DFT results

Within r2SCAN+rVV10, the reaction Mg-O + H2O → Mg-OH + H-O of one molecule with one Mg-O bond in amorphous MgSiO3 (at one 1.97 Å bond picked for a low transition state and for a low product, with the attacked Mg bonded to 4 O, and the leaving O to 1 Si and 2 Mg at angles of 91° and 141° to the bond, before the molecule comes) (remark: a learned potential made the glass) is found to have a partial charge of the attacked magnesium from Bader analysis of 1.70 e and a Bader charge of the leaving oxygen of -1.64 e.